Simulation summary

dissociation C₆H₈O₇ ⇌ C₆H₇O₇⁻ + H⁺ in water, ligand, in any protonation state: citrate
functional: DLPNO-CCSD(T)/CBS//B3LYP-D4 plus ωB97M-V/SMD solvation with no outer waters and a literature proton hydration energy
remark: the same calculation in ωB97M-V/SMD missed its lab check; the method's mean absolute error on like measurements is 3.2 log units
−log Ka at 25 °C: 5.4